Computed values

Q: What does DD-RSH-CAM give for Co replacing Dy in cubic Dy₂O₃ (lattice site of multiplicity 8 and Wyckoff letter a, bonded to 6 O, bond lengths averaging 2.28 Å)?
A: The nearest-neighbour Co–O distance, charge state +2 is 1.91 Å, the distance of the Co atom from the lattice site, charge +2 is 0.27 Å, the nearest-neighbour Co–O distance, charge state +1 is 1.96 Å, the distance of the Co atom from the lattice site, charge +1 is 0.16 Å, the nearest-neighbour Co–O distance, charge state 0 is 1.99 Å and the distance of the Co atom from the lattice site, charge 0 is 0.00 Å.